First-principles data

outdiffusion of nitrogen at the IrSi(011) surface with Si termination, cell axes ordered b < a < c, 5.1 atoms/nm² of N (4 per cell), weakest-bound adatom, from the most stable site no deeper than 2.15 Å out to the most stable surface site, remaining adatoms on the surface
functional: BEEF-vdW + harmonic transition-state theory on rescaled rev-vdW-DF2 geometries and vibrations
remark: not checked against measurements; the layer reconstructs the surface, and other reconstructions may be lower; a whole plane shifted sideways, so it may depend on the slab's size; metastable, as a structure with another adatom moved lies lower; the saddle leads to a state with another adatom moved
log₁₀(k/s⁻¹) at 200 °C: -1.4
log₁₀(k/s⁻¹) at 300 °C: 1.2
log₁₀(k/s⁻¹) at 400 °C: 3.0